{"compound": "SnO", "system": "In_Sn center in a sheet, 25% In", "method": "PBE", "remark": "doubtful", "average DOS within approximately ±0.4 eV of the Fermi level [states/eV per atom]": 0.356}
{"compound": "insizwaite (PtBi2)", "method": "PBE", "average DOS within approximately ±0.4 eV of the Fermi level [states/eV per atom]": 0.322}
{"compound": "Nb2CSn MAX phase", "system": "neutral V_Nb center, 32-atom cell", "method": "PBEsol", "average DOS within approximately ±0.4 eV of the Fermi level [states/eV per atom]": 0.519}
{"compound": "cubic Laves phase HfZn2", "system": "In_Zn center, 1 in 16", "method": "PBE", "average DOS within approximately ±0.4 eV of the Fermi level [states/eV per atom]": 0.880}
{"compound": "CuGaS2", "space_group": "R-3m", "system": "Hg_Ga center, 1 in 7", "method": "r2SCAN", "average DOS within approximately ±0.4 eV of the Fermi level [states/eV per atom]": 0.354}
{"compound": "MoRu3", "space_group": "P63/mmc", "system": "neutral V_Ru center, 24-atom cell", "method": "PBEsol", "average DOS within approximately ±0.4 eV of the Fermi level [states/eV per atom]": 1.004}
{"compound": "YRu3B2", "space_group": "P6/mmm", "system": "P_B center, 8.33% P", "method": "PBEsol", "average DOS within approximately ±0.4 eV of the Fermi level [states/eV per atom]": 0.607}
{"compound": "VSiC2", "space_group": "P3m1", "method": "LDA", "average DOS within approximately ±0.4 eV of the Fermi level [states/eV per atom]": 0.550, "DOS spin polarization near EF [%]": 8.31, "max. atomic spin moment ms [μB]": 0.430}
{"compound": "lacunar spinel GaNb4Se8", "method": "r2SCAN", "remark": "doubtful", "average DOS within approximately ±0.4 eV of the Fermi level [states/eV per atom]": 0.449}
{"compound": "Ni2AuCuSn4", "space_group": "P2/m", "system": "Li_Ni center (next to 2 Cu and 6 Sn), 1 in 8", "method": "PBEsol", "average DOS within approximately ±0.4 eV of the Fermi level [states/eV per atom]": 0.413}
{"compound": "TiMo2TaS8", "space_group": "Pmm2", "system": "P_S center (next to 1 Mo and 2 Ti), 1 in 32", "method": "PBE+D3(BJ)", "average DOS within approximately ±0.4 eV of the Fermi level [states/eV per atom]": 0.424}
{"compound": "Si4CGe3", "space_group": "R3m", "system": "neutral C_Si center (site 2 of 4), 32-atom cell", "method": "r2SCAN", "average DOS within approximately ±0.4 eV of the Fermi level [states/eV per atom]": 0.091}
{"compound": "hcp Co", "space_group": "P63/mmc", "method": "r2SCAN", "average DOS within approximately ±0.4 eV of the Fermi level [states/eV per atom]": 0.797, "DOS spin polarization near EF [%]": -69.29, "max. atomic spin moment ms [μB]": 1.738, "observed": "ordered moment 1.72 μB (for Co, 0 K, neutron diffraction)"}
{"compound": "SrGa2", "space_group": "P6/mmm", "system": "neutral V_Sr center, 24-atom cell", "method": "PBEsol", "average DOS within approximately ±0.4 eV of the Fermi level [states/eV per atom]": 0.536}
{"compound": "W2MoCrN4", "space_group": "P-3m1", "system": "neutral V_W center, 32-atom cell", "method": "PBEsol", "remark": "doubtful", "average DOS within approximately ±0.4 eV of the Fermi level [states/eV per atom]": 0.454, "DOS spin polarization near EF [%]": 4.37, "net spin magnetic moment per cell [μB]": 0.316, "max. atomic spin moment ms [μB]": 1.991}
{"compound": "TiPt3SSe7", "space_group": "Pm", "system": "P_Se center (site 2 of 7), 1 in 14", "method": "r2SCAN+D3(BJ)", "average DOS within approximately ±0.4 eV of the Fermi level [states/eV per atom]": 0.190}
{"compound": "Y2CeH9", "space_group": "P-3m1", "system": "neutral H vacancy (next to 1 Ce, 10 H and 3 Y), 36-atom cell", "method": "PBEsol", "remark": "doubtful", "average DOS within approximately ±0.4 eV of the Fermi level [states/eV per atom]": 0.496, "DOS spin polarization near EF [%]": 30.00, "net spin magnetic moment per cell [μB]": 1.813}
{"compound": "TiTaWN3", "space_group": "P3m1", "system": "O_N center (next to 3 Ta and 3 W), 1 in 12", "method": "r2SCAN", "average DOS within approximately ±0.4 eV of the Fermi level [states/eV per atom]": 0.235}
{"compound": "NbSiC2", "space_group": "P3m1", "method": "PBEsol", "average DOS within approximately ±0.4 eV of the Fermi level [states/eV per atom]": 0.288}
{"compound": "312 MAX phase Ti3C2Ge", "method": "LAK", "average DOS within approximately ±0.4 eV of the Fermi level [states/eV per atom]": 0.285}
{"compound": "B2 SrCd", "system": "In_Cd center, 12.5% In", "method": "PBEsol", "remark": "doubtful: the k-mesh, or the interpolation on it, may be too coarse", "average DOS within approximately ±0.4 eV of the Fermi level [states/eV per atom]": 0.725}
{"compound": "Cu3Au-type MnNi3", "method": "optB88-vdW", "average DOS within approximately ±0.4 eV of the Fermi level [states/eV per atom]": 1.020, "DOS spin polarization near EF [%]": 15.48, "max. atomic spin moment ms [μB]": 3.105, "observed": "ordered moment 3.2 μB (for Mn, ordered alloy)"}
{"compound": "Ru3Rh", "space_group": "P-6m2", "system": "neutral Rh_Ru center (next to 12 Ru), 36-atom cell", "method": "r2SCAN", "average DOS within approximately ±0.4 eV of the Fermi level [states/eV per atom]": 0.880}
{"compound": "Ta2AgAl5", "space_group": "P4/mmm", "system": "Cu_Ag center, 1 in 4", "method": "PBE", "average DOS within approximately ±0.4 eV of the Fermi level [states/eV per atom]": 0.524}